{"compound": "tetragonal CdAl₂Te₄", "space_group": "P-42m", "system": "at the lattice parameters of ZnAl₂Te₄", "method": "DFT-PBEsol", "G_VRH [GPa]": 18.08, "Young's modulus (Voigt–Reuss–Hill average) [GPa]": 47.79, "stiffness matrix element C11 [GPa]": 62.69, "stiffness matrix element C12 [GPa]": 44.46, "stiffness matrix element C13 [GPa]": 34.14}
{"compound": "cubic antiperovskite Sr₃SiO", "method": "MACE-MPA-0 (machine-learned potential)", "G_VRH [GPa]": 35.58, "Young's modulus (Voigt–Reuss–Hill average) [GPa]": 84.50, "stiffness matrix element C11 [GPa]": 90.24, "stiffness matrix element C12 [GPa]": 22.48, "stiffness matrix element C44 [GPa]": 36.76, "VRH Poisson's ratio": 0.188}
{"compound": "In3As2Sb", "space_group": "Immm", "method": "PET-OMAD-S (machine-learned potential)", "G_VRH [GPa]": 22.04, "Young's modulus (Voigt–Reuss–Hill average) [GPa]": 58.87, "VRH Poisson's ratio": 0.335, "longitudinal wave speed cL in a polycrystal [km/s]": 3.555, "transverse sound velocity vt of the polycrystalline aggregate [km/s]": 1.769, "Debye temperature from elastic wave velocities [K]": 204.3}
{"compound": "tetragonal Ta₇Cr", "space_group": "I4/mmm", "method": "MACE-MPA-0 (machine-learned potential)", "G_VRH [GPa]": 45.96, "Young's modulus (Voigt–Reuss–Hill average) [GPa]": 128.6, "stiffness matrix element C11 [GPa]": 282.0, "stiffness matrix element C12 [GPa]": 187.9, "stiffness matrix element C13 [GPa]": 172.4, "stiffness matrix element C33 [GPa]": 282.8}
{"compound": "tetragonal NbNi₄Pd₂Zn", "space_group": "P-4m2", "method": "MACE-MPA-0 (machine-learned potential)", "G_VRH [GPa]": 79.33, "Young's modulus (Voigt–Reuss–Hill average) [GPa]": 206.8, "stiffness matrix element C11 [GPa]": 260.8, "stiffness matrix element C12 [GPa]": 150.0, "stiffness matrix element C13 [GPa]": 133.8, "stiffness matrix element C33 [GPa]": 229.9}
{"compound": "AuNi2InSb", "space_group": "P3m1", "method": "PET-OMat-S (machine-learned potential)", "G_VRH [GPa]": 34.56, "Young's modulus (Voigt–Reuss–Hill average) [GPa]": 93.84, "stiffness matrix element C11 [GPa]": 158.3, "stiffness matrix element C12 [GPa]": 102.2, "stiffness matrix element C13 [GPa]": 74.92, "stiffness matrix element C33 [GPa]": 169.8}
{"compound": "Fe4Pd3", "space_group": "I4/mmm", "method": "EAM (force field)", "G_VRH [GPa]": 37.38, "Young's modulus (Voigt–Reuss–Hill average) [GPa]": 103.7, "stiffness matrix element C11 [GPa]": 249.4, "stiffness matrix element C12 [GPa]": 114.3, "stiffness matrix element C13 [GPa]": 159.5, "stiffness matrix element C33 [GPa]": 149.1}
{"compound": "trigonal PbBi₂O₆", "space_group": "P-31m", "method": "MACE-MPA-0 (machine-learned potential)", "G_VRH [GPa]": 30.77, "Young's modulus (Voigt–Reuss–Hill average) [GPa]": 79.96, "stiffness matrix element C11 [GPa]": 159.4, "stiffness matrix element C12 [GPa]": 86.79, "stiffness matrix element C13 [GPa]": 40.36, "stiffness matrix element C33 [GPa]": 56.65}
{"compound": "trigonal Ta₃TiC₂Si₂", "space_group": "P3m1", "method": "PET-OMat-S (machine-learned potential)", "G_VRH [GPa]": 113.7, "Young's modulus (Voigt–Reuss–Hill average) [GPa]": 287.7, "stiffness matrix element C11 [GPa]": 305.2, "stiffness matrix element C12 [GPa]": 129.7, "stiffness matrix element C13 [GPa]": 153.3, "stiffness matrix element C33 [GPa]": 365.7}
{"compound": "orthorhombic NiCo₂Si₂", "space_group": "Pmma", "method": "PET-OMat-S (machine-learned potential)", "G_VRH [GPa]": 102.2, "Young's modulus (Voigt–Reuss–Hill average) [GPa]": 262.0, "VRH Poisson's ratio": 0.282, "longitudinal wave speed cL in a polycrystal [km/s]": 7.111, "transverse sound velocity vt of the polycrystalline aggregate [km/s]": 3.916, "Debye temperature from elastic wave velocities [K]": 573.9}
{"compound": "Ti3S5Te", "space_group": "P31m", "system": "on the lattice of Hf3S5Te", "method": "rev-vdW-DF2", "G_VRH [GPa]": 14.52, "Young's modulus (Voigt–Reuss–Hill average) [GPa]": 31.18, "stiffness matrix element C11 [GPa]": 75.03, "stiffness matrix element C12 [GPa]": 4.80, "stiffness matrix element C13 [GPa]": -0.37}
{"compound": "rhombohedral MgSnBr₆", "space_group": "R-3", "method": "DFT-r2SCAN", "G_VRH [GPa]": 16.54, "Young's modulus (Voigt–Reuss–Hill average) [GPa]": 40.83, "stiffness matrix element C11 [GPa]": 41.70, "stiffness matrix element C12 [GPa]": 10.50, "stiffness matrix element C13 [GPa]": 18.55}
{"compound": "orthorhombic Pd₅Ni₇", "space_group": "Cmmm", "method": "MACE-MPA-0 (machine-learned potential)", "G_VRH [GPa]": 67.72, "Young's modulus (Voigt–Reuss–Hill average) [GPa]": 180.5, "VRH Poisson's ratio": 0.333, "longitudinal wave speed cL in a polycrystal [km/s]": 5.181, "transverse sound velocity vt of the polycrystalline aggregate [km/s]": 2.594, "Debye temperature from elastic wave velocities [K]": 368.8}
{"compound": "monoclinic VMoB₂", "space_group": "Cc", "method": "PET-OMat-S (machine-learned potential)", "G_VRH [GPa]": 198.6, "Young's modulus (Voigt–Reuss–Hill average) [GPa]": 481.8, "ω_max(Γ) of the simulation cell [1/cm]": 772.0, "energy relative to the Amm2 ordering [meV/atom]": 11.67, "VRH Poisson's ratio": 0.213, "longitudinal wave speed cL in a polycrystal [km/s]": 8.722}
{"compound": "BaVI4", "space_group": "P2/m", "method": "PET-OMat-S+D3(BJ) (machine-learned potential)", "G_VRH [GPa]": 7.86, "Young's modulus (Voigt–Reuss–Hill average) [GPa]": 20.00, "VRH Poisson's ratio": 0.273}
{"compound": "trigonal LaOsSbO₆", "space_group": "P312", "method": "CHGNet 0.3.0 (machine-learned potential)", "G_VRH [GPa]": 24.47, "Young's modulus (Voigt–Reuss–Hill average) [GPa]": 67.50, "stiffness matrix element C11 [GPa]": 165.0, "stiffness matrix element C12 [GPa]": 107.7, "stiffness matrix element C13 [GPa]": 71.55, "stiffness matrix element C33 [GPa]": 87.73}
{"compound": "monoclinic Cu₄ZrSnO₆", "space_group": "Cm", "method": "MACE-MPA-0 (machine-learned potential)", "G_VRH [GPa]": 21.32, "Young's modulus (Voigt–Reuss–Hill average) [GPa]": 59.12, "VRH Poisson's ratio": 0.387, "longitudinal wave speed cL in a polycrystal [km/s]": 4.409, "transverse sound velocity vt of the polycrystalline aggregate [km/s]": 1.897, "Debye temperature from elastic wave velocities [K]": 270.8}
{"compound": "HgCd2S2Se", "space_group": "P3m1", "method": "DFT-r2SCAN", "G_VRH [GPa]": 15.62, "Young's modulus (Voigt–Reuss–Hill average) [GPa]": 42.94, "stiffness matrix element C11 [GPa]": 83.45, "stiffness matrix element C12 [GPa]": 46.00, "stiffness matrix element C13 [GPa]": 41.37}
{"compound": "SrAg6Si2", "space_group": "P4/mmm", "system": "on the lattice of CaAg6Si2", "method": "DFT-r2SCAN", "remark": "doubtful", "G_VRH [GPa]": 40.72, "Young's modulus (Voigt–Reuss–Hill average) [GPa]": 107.8, "stiffness matrix element C12 [GPa]": 65.82, "stiffness matrix element C33 [GPa]": 143.8, "VRH Poisson's ratio": 0.324, "longitudinal wave speed cL in a polycrystal [km/s]": 4.429}
{"compound": "tetragonal Ti₄VAl₃", "space_group": "I4/mmm", "system": "at the lattice parameters of Ti₄VGa₃", "method": "DFT-r2SCAN", "G_VRH [GPa]": 59.95, "Young's modulus (Voigt–Reuss–Hill average) [GPa]": 158.0, "stiffness matrix element C11 [GPa]": 263.2, "stiffness matrix element C12 [GPa]": 37.84, "stiffness matrix element C13 [GPa]": 131.9, "stiffness matrix element C33 [GPa]": 167.6}
{"compound": "tetragonal Co₂PdNi₉", "space_group": "P4/mmm", "method": "SevenNet-0 (machine-learned potential)", "G_VRH [GPa]": 70.16, "Young's modulus (Voigt–Reuss–Hill average) [GPa]": 190.0, "stiffness matrix element C11 [GPa]": 262.5, "stiffness matrix element C12 [GPa]": 195.2, "stiffness matrix element C13 [GPa]": 191.2, "stiffness matrix element C33 [GPa]": 270.8}
{"compound": "orthorhombic SnO", "space_group": "Pmn2₁", "method": "rev-vdW-DF2", "G_VRH [GPa]": 13.03, "Young's modulus (Voigt–Reuss–Hill average) [GPa]": 31.97, "VRH Poisson's ratio": 0.227}
{"compound": "tetragonal GaAsS₄", "space_group": "I-4", "method": "DFT-PBEsol", "G_VRH [GPa]": 13.66, "Young's modulus (Voigt–Reuss–Hill average) [GPa]": 33.39, "stiffness matrix element C11 [GPa]": 36.67, "stiffness matrix element C12 [GPa]": 0.14, "stiffness matrix element C13 [GPa]": 22.00}
{"compound": "tetragonal ordered Ba₀.₈Ca₀.₂O", "space_group": "I4/m", "method": "rigid-ion Morse (force field)", "G_VRH [GPa]": 32.76, "Young's modulus (Voigt–Reuss–Hill average) [GPa]": 83.74, "stiffness matrix element C11 [GPa]": 131.7, "stiffness matrix element C12 [GPa]": 38.31, "stiffness matrix element C13 [GPa]": 20.70, "stiffness matrix element C33 [GPa]": 143.7}